DFT results

ordered Sn$_{0.5}$Ge$_{2.5}$Pb$_{2}$ [I-4, no. 82] by rSCAN => E$_{f}$ 0.2 eV per atom
Ag$_{3}$CoCu$_{2}$Sn$_{2}$ [R3m, no. 160] by DFT (PBE) => computed band gap E$_{g}$ 0.0 eV
GeMgO$_{4}$Zn$_{2}$ [P3m1, no. 156] by r2SCAN meta-GGA => computed band gap E$_{g}$ 1.3 eV
Pb2ZrTiO6 [Pmm2] by DFT (PBE) (remark: doubtful: it includes the strain energy of another functional's geometry) => E$_{f}$ -2.4 eV per atom